Compound & Symmetry & Method & Volume per atom [Å^3/atom] \\
\hline
orthorhombic Ca2CdSnS4 & Pmmm & vdW-DF-cx & 22.3 \\